Simulation summary

formula; symmetry; system; method; result
CuIn; C2/m; -; r²SCAN; DOS within ~0.4 eV of E_F 0.227 states/eV per atom
strontium lead selenide SrPbSe2; P4/mmm, no. 123; (110)-oriented surface, 18.4 Å film; LDA; electron affinity (EA) 3.43 eV
zinc silver titanium oxide Zn6AgTi7O21; P1, no. 1; middle pair; r2SCANh; "calculated largest energy gap near the Fermi level 2.214 eV; calculated energy gap between occupied and unoccupied states 1.099 eV; total magnetic moment per cell 2 μ_B; largest local spin magnetic moment μ_spin 0.750 μ_B"
tungsten titanium tin sulfide WTi2SnS8; C2/m, no. 12; -; rev-vdW-DF2; DOS within ~0.4 eV of E_F 0.373 states/eV per atom